## clean monoclinic HfO2(-111) surface, F atom (bonded to Xe) of intact adsorbed XeF2, coverage 0.76 × 10¹⁴ cm⁻²
r2SCAN on r2SCAN+rVV10 geometries results
remark: at best metastable, as a reacted form is lower; less sure, as electrons probably drifted into a level that the hole pulls down
Bader charge of F (with the core hole, counting its charge): 0.04 e
adsorbate's gain of Bader electrons with the core hole (which overstates the charge transfer): 0.55